DFT results

| Crystal | Space group | System | Theory | Remark | Result |
|---|---|---|---|---|---|
| Hf3Zr2S4Se6 | #8 | - | r2SCAN+D3(BJ)+SOC | - | calculated minimum vertical band gap 0.838 eV |
| Hf5Ga | #65 | - | PBEsol | - | enthalpy of formation -0.16 eV per atom |
| Y3ZrO | #166 | W on the Zr site (W_Zr), on 1 of 7 sublattice sites | PBEsol | - | density of states N(E) averaged over approximately EF ± 0.4 eV 1.056 states/eV per atom |
| CaTlSCl | R3m | sheet, 1 layer | HSE06 | doubtful | IP 7.63 eV |
| Co5Ni4Cu3 | #8 | - | PBEsol | - | enthalpy of formation 0.07 eV per atom |
| La4PtSeS2 | P2/m | N substituting for S (site 1 of 2), 1 in 8 | PET-MAD-S 1.6 (machine-learned potential) | - | ΔE_sub 1.95 eV |
| TaNbCSe2 | #156 | - | r2SCAN+D3(BJ) | - | density of states N(E) averaged over approximately EF ± 0.2 eV 0.195 states/eV per atom |
| InGaNAs | #8 | - | HSE12s | - | calculated band gap Eg 0.00 eV |